Calculated properties

PBEsol predicts that the La-Ag-Pd-Au compound LaAgPdAu (space group Pmmm) has an E_form of -0.4 eV per atom.

r2SCAN gives the Ca-Cu compound CaCu (space group R-3m) an E_form of -0.1 eV per atom.

PET-MAD-S 1.6+D3(BJ) (machine-learned potential) predicts that CsKRb3F5 (cesium potassium rubidium fluoride) (space group Cm) has an E_form of -2.9 eV per atom.

HSE06 gives SrRhCoP2 (strontium rhodium cobalt phosphide) (space group I-4m2) an E_form of -0.8 eV per atom.

HSE06 gives the Zr-Ta compound ZrTa5 (space group Cmmm) (remark: doubtful: it includes the strain energy of another functional's geometry) an E_form of 0.1 eV per atom.

r2SCAN+SOC predicts that Ba4TeSI2 (space group P2/m) has an E_form of -2.0 eV per atom.

r2SCAN+rVV10 gives ZrW2S2Se4 (space group P-3m1) an E_form of -0.8 eV per atom.

HSE06 predicts that TaRh (space group Cmcm) (remark: doubtful: it includes the strain energy of another functional's geometry) has an E_form of -0.6 eV per atom.